PrCu2Sn2 (P4/nmm): calculated and measured properties

Lattice constant c
- calculated, PBEsol: 10.58 Å
- measured: 10.469 Å (CaBe2Ge2 type)

Lattice constant a
- calculated, PBEsol: 4.389 Å
- measured: 4.435 Å (CaBe2Ge2 type)